{"compound": "amorphous Si-H-O (18 at.% H and 9 at.% O, balance Si, 2.255 g/cc)", "method": "r2SCAN with HSE06's shift", "remark": "a learned potential made the glass; this method failed a lab check: refractive index", "real part of the refractive index at 633 nm": 3.616}
{"compound": "amorphous tin germanium indium oxide (Sn0.54Ge0.23In0.23O1.885)", "method": "r2SCAN with HSE06's shift", "remark": "a learned potential made the glass", "real part of the refractive index at 633 nm": 2.017}
{"compound": "amorphous IGZO (In:Ga:Zn = 47:37:16)", "method": "r2SCAN with HSE06's shift", "remark": "a learned potential made the glass", "real part of the refractive index at 633 nm": 2.044}
{"compound": "amorphous SiB7.571C5.714 (2.475 g/cc)", "method": "r2SCAN with HSE06's shift", "remark": "a learned potential made the glass; this method failed a lab check: refractive index", "real part of the refractive index at 633 nm": 3.138}